Formula & Symmetry & System & Theory & Remark & C 1s core-level shift with respect to C_Si in the 0 charge state [eV] \\
\hline
α-quartz SiO2 & P3221 & C on O's site next to interstitial Na, charge -1, atom: C with 3 Si at 1.75 to 1.76 Å, part of the defect & HSE06 ΔSCF on r2SCAN geometries & such values missed their lab check & -11.73 \\